Simulation summary

| Crystal | Symmetry | System | Method | Surface energy γ of the energetically favored (20−1) termination at the germanium-rich limit [J m-2] | Work function of the most stable (20−1) termination in the Ge-rich limit [eV] |
|---|---|---|---|---|---|
| Zr2NiGe2 | C2/m | face: (2 0 -1), rich: Ge | r²SCAN | 1.19 | 4.59 |